Computed values

crystal  symmetry  case  functional  remark  result
Ba2InGaO5  #8  (001) plane strained biaxially by +1%, remaining dimensions unchanged  DFT-LDA  -  hole mass (harmonic mean over directions) 3.362 m_e
TiSSe  I212121  -  r²SCAN  -  hole mass (harmonic mean over directions) 1.004 m_e
C6H4BBrO2  #15  (001) in-plane biaxial strain of -2.25%  r²SCAN  doubtful  hole mass (harmonic mean over directions) 3.071 m_e
carbon diselenide  #205  -  optB88-vdW  -  hole mass (harmonic mean over directions) 1.192 m_e; shear modulus (Hill average) 2.34 GPa; Young's modulus (Hill average) 6.58 GPa; elastic constant C11 12.46 GPa; elastic constant C12 10.98 GPa